Computed values

Task: estimate the LAK on r2SCAN geometries result for an O atom (bonded to 1 In, 1 Ga and 1 Zn; 3.40 Å from the defect) at interstitial H (charge -1; as a hydroxyl; nearest metals In at 2.6 Å, In at 2.7 Å, In at 2.9 Å, Ga at 3.1 Å and In at 3.3 Å) in low-density amorphous InGaZnO4 (5.53 g/cm³) (remark: such values missed their lab check; a learned potential made the glass; metals trap two of the electrons, and in HSE06 such forms are almost never as stable as charge +1).
Answer: nuclear quadrupole coupling constant C_Q of ¹⁷O -4.87 MHz